Simulation summary

Compound; Symmetry; Method; Result
ZrHo₂CaN₄(100) surface; I4̄m2; r2SCAN meta-GGA; surface formation energy 1.01 J/m2
Pt₆Si₅(213̄) surface; P2₁/m; r2SCAN meta-GGA; electron work function 5.10 eV